DFT results

| Compound | Space group | System | Functional | Result |
|---|---|---|---|---|
| rock-salt HgSe | Fm-3m | - | GGA-PBEsol | density of states within about 0.2 eV of the Fermi level 0.517 states/eV per atom; mean Fermi velocity 6.823 10⁵ m/s |
| GeSeTe | - | two-dimensional structure, +0.5% biaxial strain in its plane | GGA-PBEsol | density of states within about 0.2 eV of the Fermi level 0.544 states/eV per atom; energy relative to the unstrained cell 0.337 meV/atom; mean in-plane stress, positive in tension 0.434 N/m |